{"formula": "4H-SiC", "case": "V_C–Al_Si, 4H polytype, charge -2, spin 1/2, on the hexagonal site of Si and the quasi-cubic site of C, about Cs symmetry, nucleus: C with 4 Si at 1.85 to 1.91 Å, 3.73 Å from the atom with the most spin, mean of 2 alike", "xc": "HSE06", "A_iso(¹³C) [MHz]": 2.75, "b(¹³C) (where A∥ = a + 2b) [MHz]": 1.02, "site spin magnetisation (Voronoi-cell integration) [electrons]": 0.009, "l = 1 component of the spin population in the atom's PAW sphere [electrons]": 0.004}